Al1 In4 P3 Sb2 [Imm2, no. 44], on the lattice of In4AlAs3Sb2 by GGA-PBEsol → bulk modulus 43 GPa